NaNCO [R3m], +2.4% uniaxial strain along [0001]
functional: DFT-PBE
strain energy E_s: 1.592 meV per atom
tension-positive uniaxial stress: 1.759 GPa

ScIn2AlO6 [#146], R3 order with 46% unlike pairs
functional: DFT-PBEsol
ρ: 5.860 g/cm3
mean nearest-neighbour distance: 1.989 Å
cell parameter a: 5.276 Å
unit cell dimension c: 28.04 Å

ScTi3C4 [#65], -1.5% biaxial strain in the (010) plane
functional: GFN1-xTB (tight binding)
strain energy E_s: 6.244 meV per atom
mean biaxial stress (tension positive): -7.021 GPa

CdZnSeTe [R3m], +1.6% biaxial strain in the (0001) plane
functional: DFT-PBE
cell parameter a: 4.438 Å
unit cell dimension c: 21.13 Å
ρ: 5.312 g/cm3
mean nearest-neighbour distance: 2.592 Å
minimum distance from Te to its nearest neighbors: 2.699 Å
d_max from Te to its first coordination shell: 2.849 Å

KLaHfFeO6 [#216]
functional: vdW-DF-C09
remark: doubtful: it includes the strain energy of another functional's geometry
enthalpy of formation: -2.85 eV/atom

Na2Ni2CS [#99], +1% biaxial strain in the (001) plane
functional: DFT-PBEsol
mean atomic volume: 17.2 Å³/atom

TiSi3O8 [#115], at 6 GPa
functional: optB88-vdW
mean atomic volume: 18.1 Å³/atom

Mn2NiZn [#123]
functional: DFT (r2SCAN)
magnetization M: 2.06 μB per atom

ordered Ge0.5Si0.5C [#160]
functional: DFT-PBEsol
effective mass of electrons: 0.31 m₀

Co2PtNi [#65], on the lattice of Co2PtPd
functional: DFT (r2SCAN)
density of electronic states g(E) within roughly 0.2 eV on either side of the Fermi level: 0.860 states/eV per atom
⟨v_F⟩: 3.558 10⁵ m/s
degree of spin polarisation around E_F: -68.61 %
largest atomic spin magnetic moment: 2.133 Bohr magnetons

hcp Al [P63/mmc]
functional: DFT (LDA)
density of electronic states g(E) within roughly 0.2 eV on either side of the Fermi level: 0.431 states/eV per atom
⟨v_F⟩: 14.71 10⁵ m/s

TiMoS4 [#187], on the lattice of WMoS4
functional: r²SCAN+D3(BJ)
mean nearest-neighbour distance: 2.394 Å
average of the 6 shortest interatomic distances from the Ti site: 2.388 Å

Ru4SiGe [P-6m2]
functional: r²SCAN+rVV10
magnetization M: 0.43 μB per atom

MgPbSe2 [#166]
functional: MACE-MPA-0 (machine-learned potential)
shear modulus (VRH average): 26.74 GPa
E_Hill: 68.47 GPa
elastic stiffness constant C11: 82.14 GPa
elastic stiffness constant C12: 34.42 GPa
elastic stiffness constant C13: 36.83 GPa
elastic stiffness constant C33: 87.26 GPa

CuGeSb2S5 [#156], +1% biaxial strain in the (0001) plane, other dimensions held
functional: LDA (VWN)
calculated band gap: 0.00 eV

HfSn3O8 [P-4m2], on the lattice of HfZr3O8
functional: DFT-PBE
mean nearest-neighbour distance: 2.059 Å
average of the 4 shortest interatomic distances from the Sn site: 2.064 Å